Within r2SCAN-L, Ba4NaSb3O12 (Im-3m) (element: O) is found to have a mean oxygen-17 absolute shielding of 18 ppm and a σ(¹⁷O) spread between sites of 14 ppm.